First-principles data

| Formula | System | Method | Remark | Energy relative to the polar o-phase (Pca2_1) [meV per formula unit] |
|---|---|---|---|---|
| cation-anion co-doped m-Hf0.5Zr0.5O2 (P21/c), Sc on 3.12% of cation sites, F on 1.56% of anion sites | relaxed lattice parameters and positions (zero stress), one Zr16Hf15ScO63F SQS, no configurational averaging | DFT (PBEsol) | not checked against measurements | -55.2 |